First-principles data

[r2SCAN+rVV10] methylated amorphous SiO2 (a model of SiOCH), with 2.8 Si-CH3 and 1.4 OH per nm², carrying the product of O-H* + RuCp2 → O-Ru(C5H5)* + CpH, H2 adsorbed, 1.45 nm² surface unit cell (remark: not checked against measurements; one patch of a glass that a learned potential made; the slab may have a lower form): E_ads of the molecule (negative = bound) = -0.50 eV
[optB88-vdW//r2SCAN+rVV10] clean (0001) surface of ruthenium, tricarbonyl(trimethylenemethane)ruthenium adsorbed on a full inhibitor layer of 2,2,6,6-tetramethyl-3,5-heptanedione (enol) (bound by Hthd → C11H19O2* + ½ H2; 1.9 per nm²), 1.57 nm² surface unit cell (remark: not checked against measurements; the adsorbed precursor has a lower state, perhaps behind a barrier): E_ads of the molecule (negative = bound) = -0.73 eV
[optB88-vdW//r2SCAN+rVV10] amorphous HfO2 with 6.7 OH per nm², bis(ethylcyclopentadienyl)ruthenium adsorbed on a full inhibitor layer of bis(dimethylamino)dimethylsilane (bound by SiMe2(NMe2)2 + H* → SiC4H12N* + C2H7N; 1.7 per nm²), 1.19 nm² cell (remark: not checked against measurements; one patch of a glass that a learned potential made): E_ads of the molecule (negative = bound) = -1.01 eV
[r2SCAN+rVV10] amorphous Al₂O₃ surface with an OH density of 7.2 nm⁻², Mo(CO)6 adsorbed on a full inhibitor layer of acetic acid (bound by AcOH + OH* → C2H3O2* + H2O; 5.4 per nm²), less one molecule per cell,, 1.11 nm² surface unit cell (remark: not checked against measurements; one patch of a glass that a learned potential made; the reference layer relaxed to a lower form; the slab has a lower form): E_ads of the molecule (negative = bound) = -0.74 eV
[rev-vdW-DF2//r2SCAN+rVV10] clean (110) surface of molybdenum, bis(ethylbenzene)molybdenum adsorbed on a full inhibitor layer of acetic acid (bound by AcOH → C2H3O* + O* + ½ H2; 3.9 per nm²), less one molecule per cell,, 1.54 nm² surface unit cell (remark: not checked against measurements; the adsorbed precursor is ionized, so this holds only at about one per cell): E_ads of the molecule (negative = bound) = -1.49 eV
[r2SCAN+rVV10] bare W(110), dimethylbis(methylcyclopentadienyl)hafnium adsorbed on a full inhibitor layer of aniline (bound by aniline → C6H6N* + ½ H2; 2.0 per nm²), less one molecule per cell,, 1.48 nm² cell (remark: not checked against measurements): E_ads of the molecule (negative = bound) = -1.38 eV
[r2SCAN+rVV10] amorphous Si3N4 with 4.3 NH2 and 4.3 NH per nm², bis(ethylcyclopentadienyl)ruthenium adsorbed on a full inhibitor layer of acetic acid (bound by AcOH + NH2* → C2H3O2* + NH3; 4.3 per nm²), less one molecule per cell,, 1.16 nm² cell (remark: not checked against measurements; one patch of a glass that a learned potential made; the slab has a lower form): E_ads of the molecule (negative = bound) = -0.98 eV
[RPBE//r2SCAN+rVV10] bare Cu(111), imidazole adsorbed, 0.88 nm² cell (remark: not checked against measurements): E_ads of the molecule (negative = bound) = -0.07 eV